Simulation summary

hydroxylated m-HfO2(-111) (2.3 terminal OH and 2.3 μ-OH per nm²), band of the O-H stretch of hydrogen-bonded OH bonded to two Hf (the higher in wavenumber of 2 such; one mode per cell) at the reacting site before the step O-H* + O-MoO2Cl* → (O)2MoO2* + HCl (earlier: MoO2Cl2 binds at O-H and loses Cl as HCl), computational cell 1.3 nm² in area by DFT-PBEsol (remark: not checked against measurements; other bonds also changed, which the equation doesn't show) => IR intensity per cell with the field normal to the surface 26 km/mol
AlNTi2 (P63/mmc), Mₙ₊₁AXₙ structure, (0001) plane sheared along [2-1-10], remaining stresses relaxed to zero by DFT-PBEsol => τ_true(γ = 15.1%) 13.6 GPa, τ_true(γ = 15.8%) 13.6 GPa, τ_true(γ = 16.6%) 13.4 GPa, τ_true(γ = 17.5%) 13.0 GPa
Ia-3 In2O3 with 9.5×10²⁰ B atoms/cm³ occupying 3.12% of the In positions, periodically repeated neutral dopants, site with 6 O neighbors and point symmetry 1, r2SCAN lattice constants of the pristine host, no SOC by TASK on r2SCAN geometries (remark: not checked against measurements; another form is close in energy, and other methods may prefer it) => theoretical average energy of the dopant-induced band in the gap above Ev 0.23 eV, theoretical E_bottom(in-gap impurity band) − EV 0.07 eV, theoretical energy above the VBM of the top of the impurity band in the bandgap 0.38 eV, electron occupancy of the impurity band in the bandgap 100 %, B character of the in-gap impurity band 0.0 %, percentage of the dopant-induced band in the gap residing on the atoms next to boron 51 %
Si dangling bond (backed by three O) with added H near the interface of SiO2 on Si0.75Ge0.25(001) strained to Si, distance from interface 2 into the amorphous SiO2: 3.6 Å by DFT-r2SCAN (remark: one site in one model; shallow levels aren't counted; a lower structure may be missing) => stable charge state q for EF anywhere in the Si0.75Ge0.25 band gap 0.00 e
Si2H6 adsorbed on silicon-terminated RhSi(011) with the MnP structure (lattice axes b < a < c) and a precoverage of 12.6 Si per nm², slab area 1.58 × 10⁻¹⁴ cm² per cell by r2SCAN+rVV10//rev-vdW-DF2 (remark: the same calculation in rev-vdW-DF2 missed its lab check on clean surfaces; the search may have missed a lower arrangement of the layer) => adsorption energy E_ads (negative = bound) -0.42 eV
Zn diffusion along the Σ17 (410)[001] symmetric tilt grain boundary in fcc Cu by DFT-r2SCAN (remark: this method missed its lab check) => migration energy of the substitutional zinc–copper vacancy complex along [001] 0.67 eV, migration energy of the substitutional zinc–copper vacancy complex along [1-40] 0.87 eV, Zn interstitial/interstitialcy migration energy, [001] direction 0.31 eV
gaseous InC6H16NO, the monomer of In2(C2H6NO)2(Et)4 (C2H6NO has SMILES NCC[O-]), from the P21/c structure with 2 formula units per primitive unit cell, hypothetical, modelled on the Al analogue's crystal packing by rev-vdW-DF2 => molecular dipole moment 4.21 D, lowest ω_harm 32 1/cm
OH-terminated α-cristobalite SiO2(101) with 4.9 single Si-OH groups per nm², band of the bend of OH bonded to Si (the 2nd highest in wavenumber of 3 such; 2 modes per cell) at the reacting site after the step Si-O-H* + HfCl4 → Si-O-HfCl3* + HCl (earlier: SiCl4 binds at O-H and loses Cl as HCl, then H2O replaces the grafted group's Cl with OH, releasing HCl (three times)), computational cell 1.6 nm² in area by r2SCAN+rVV10 (remark: such values missed their lab check in r2SCAN+rVV10; the product may have lower forms) => lowest harmonic normal-mode frequency within the band 1012 1/cm, position of the band's highest-lying mode in the harmonic approximation 1039 1/cm, harmonic vibrational frequency for an electric field normal to the surface 1020 1/cm, harmonic wavenumber for an electric field parallel to the surface 1029 1/cm